DFT results

[ωB97X-D3(BJ)] vapor-phase conversion of RhH(CO)4 to Rh(N(CH3)2)(CO)4 by ligand exchange with SiH3N(CH3)2 (byproduct SiH4): new Rh–N bond length in the first product = 2.07 angstrom, MBO(Rh–N) for the new bond in the first product = 0.83, partial atomic charge (Hirshfeld) on Rh in product 1 = 0.25 e, Si-H bond length in the second product (bond formed by the reaction) = 1.48 angstrom, Mayer bond order of the second product's new silicon–hydrogen bond = 0.96, Hirshfeld charge at the Si center of the second product = 0.29 e
[ωB97X-D3(BJ)] the gas-phase protolysis Rh(Me-amd)(CO)2 + HBr → RhBr(CO)2 + HMe-amd, HMe-amd: N,N'-dimethylacetamidine, Me-amd: N,N'-dimethylacetamidinate: R_Rh–N (reacting bond in reactant 1) = 2.07 angstrom, first-reactant Mayer bond order for the Rh–N bond that undergoes reaction = 0.93, Hirshfeld atomic charge on rhodium in reactant 1 = 0.22 e, reacting H-Br bond distance in reactant 2 = 1.42 angstrom, Mayer bond index for the H-Br bond that reacts in the second reactant = 0.99